| Compound | Symmetry | System | Method | Remark | Result |
|---|---|---|---|---|---|
| calcium gallogermanate | C2 | - | r²SCAN | - | shear modulus 43 GPa; Young's modulus 115 GPa |
| copper zinc silicon sulfide | Pmn21 | - | the study of doping limits (r2SCAN, against HSE06's band edges) | - | n-type doping limit below the conduction-band bottom 1.50 eV; p-type doping limit above the valence-band top 0.14 eV |
| Ga4TiO8 | C2/m | - | r²SCAN | - | volume 11.2 Å³ per atom |
| μ-Mo6Fe7 | - | (10-14) surface plane | r²SCAN | - | work function 4.24 eV |
| NbMoB | Cmcm | (130) surface | PBEsol | - | surface energy 3.64 J/m² |
| B2 ScMg | Pm-3m | (110) surface | r²SCAN | - | work function 3.86 eV |
| 2H-WSe2 | P63/mmc | P on Se's site | derived from HSE06, and from a hydrogen-like model (on r2SCAN+rVV10's band mass), and from the study of a defect (r2SCAN+rVV10, against HSE06's band edges) | - | formation energy of ionised P at the valence-band top 1.30 eV |
| B20 rhenium monosilicide | - | (201) surface plane | PBEsol | - | surface energy 2.74 J/m² |
| BaGa2As2 | P2/m | - | r2SCAN+rVV10 | - | bulk modulus 55 GPa |
| Nb6GeSb | Pm-3 | (201) surface plane | r²SCAN | - | surface energy 2.09 J/m² |
| TeSe | P1 | (110) surface plane | r2SCAN+rVV10 | - | surface energy 0.24 J/m² |
| BaPd5As2 | I4/mmm | - | r²SCAN | - | formation energy -0.33 eV per atom |
| Ag6(TeO6)(O2) | R-3 | - | r²SCAN | - | shear modulus 11 GPa; Young's modulus 30 GPa |
| orthorhombic MnCoSi | - | - | r²SCAN | - | shear modulus 93 GPa; Young's modulus 236 GPa |
| Tc3Si | P4/mmm | - | r²SCAN | - | energy of the cheapest swap of two unlike atoms 1.00 eV |
| Hg4SeS3 | Pmn21 | (120) surface plane | r²SCAN | perhaps lowered by a distortion | surface energy 0.16 J/m² |